First-principles data

TlS (R-3m) by r²SCAN+rVV10 => compression modulus 50 GPa [experimental value: bulk modulus = 47.5 GPa (α-NaFeO2 type (TlS II), polycrystal, 298 K, high-pressure X-ray diffraction)]